Calculated properties

With r²SCAN+rVV10, we obtain for a surface Mo atom (bonded to 10 Mo, and to Cl of the adsorbate; level with the adsorbate-free surface's top heavy atom; one of 6 alike) beside reacted SiHCl3 (split into SiH (on Mo) and 3 × Cl (on Mo)) on bare Mo(110) (coverage 0.89 per nm²) (remark: other products may be lower) a d_min(Mo–Mo) of 2.59 angstrom, a longest Mo–Mo bond length of 3.13 angstrom and a Mo–Cl bond length to the adsorbate of 2.51 angstrom.